Calculated properties

1. silver tetrachlorogallate (P-1): rev-vdW-DF2 net moment 0.00 μB/atom
2. TlInS2-III (P63/mmc): r2SCAN+rVV10 energy of formation -0.71 eV/atom
3. SrSiTeO6 (P312): HSE calculated least direct gap 5.61 eV
4. Cu4CrBr6Cl (F-43m): r2SCAN+U bulk modulus 40 GPa